Calculated properties

According to PBEsol, Mo2S3 (molybdenum sulfide) (P21/m) (biaxially strained by +1.5% in the (001) plane) has a strain-induced change in total energy of 4.067 meV atom⁻¹ and a half-trace of the in-plane stress tensor (compression negative) of 2.906 GPa.
At the OFR2 level, the Ta-Ru-Al compound TaRu4Al3 (P4/mmm) shows an atomic volume of 14 Å³ per atom.
According to PBEsol, ordered SrZr0.5Ti0.5N2 (P4mm) (remark: doubtful) has an average electron effective mass of 0.27 mₑ.
At the optB88-vdW+SOC level, UPdGe (uranium palladium germanide) (P-62m) shows a density of states N(E) averaged over approximately EF ± 0.2 eV of 1.763 states/eV per atom, a largest atomic spin magnetic moment of 1.960 Bohr magnetons and a largest orbital moment magnitude on any atom of 2.191 Bohr magnetons.
At the PET-OMat-S+D3(BJ) (machine-learned potential) level, SrAsH (R3m) shows an atomic volume of 22 Å³ per atom.
According to HISS, C12H12Cl4N2Ni (P-1) (same cell size and shape as C12H12Cl4N2Pd) has a calculated energy band gap of 3.0 eV.
According to LDA, C10H6O6 (C2/c) (remark: doubtful) has a harmonic mean of the directional hole effective masses of 3.741 mₑ.
According to r2SCAN+rVV10, KAs4N3O6 (P6/mmm) has a strong-absorption onset (α = 10 μm⁻¹) of 4.223 eV, a power reflection coefficient at 589 nm of 11.53 %, a refractive index at 589 nm of 2.028, an extinction coefficient at 589 nm of 0.000, a refractive index at 193 nm of 2.143 and an extinction coefficient at 193 nm of 0.802.
According to r2SCAN, Cd6S4SeTe (P3m1) has an average electron effective mass of 0.12 mₑ.
At the r2SCAN+SOC level, NbSnPtTe6 (niobium tin platinum telluride) (R3) (biaxially strained by -2% in the (0001) plane) shows a calculated energy band gap of 0.0 eV.
According to PBEsol+SOC, NdBi2O4Cl (P4/mmm) (remark: doubtful: the average over energy may be far from the value at the Fermi level itself, and can even change the other way) has a density of states N(E) averaged over approximately EF ± 0.2 eV of 0.808 states/eV per atom.
At the PBEsol level, Gd3ZrO (P-4m2) shows a bulk modulus K of 79 GPa.
At the r2SCAN level, NaCu2VS4 (P-42m) (+1.2% uniaxial strain along [110]) (remark: doubtful) shows a harmonic mean of the directional hole effective masses of 0.835 mₑ.
According to PBEsol, RbScTe2 (P63/mmc) has an E_f of -1.2 eV per atom.
According to GLLB-SC, beta-BeO (ε_[100] = -3%, uniaxial) has an average electron effective mass of 0.60 mₑ.
According to SCAN+rVV10, ScBiS3 (scandium bismuth sulfide) (R3c) (biaxially strained by +2% in the (0001) plane) has a calculated energy band gap of 1.9 eV.